Simulation summary

Calculations on N on P's site next to interstitial H in zinc-blende InP (F-43m) (charge +1, C3v symmetry, atom: the defect's H, with 1 N as neighbours) with DFT-r2SCAN yield an on-site force constant (stiffest axis, with all other atoms held) of 38.5 eV/Å², an on-site force constant (middle axis, with all other atoms held) of 2.24 eV/Å², an on-site force constant (softest axis, with all other atoms held) of 2.23 eV/Å² and a harmonic zero-point energy with H less that with D of 84 meV.